DFT results

TiMnInC in P63mc | MVS | magnetization M 0.84 Bohr magnetons per atom
Mn3Co4Sn in P4/mmm | DFT-PBEsol | magnetization M 1.63 Bohr magnetons per atom